When ZrTiRu2Ir2Al2 (space group P-4m2) (elements: Ti and Zr) is calculated with DFT-HSE06, the lowest Ti–Zr antisite pair formation energy is 0.04 eV.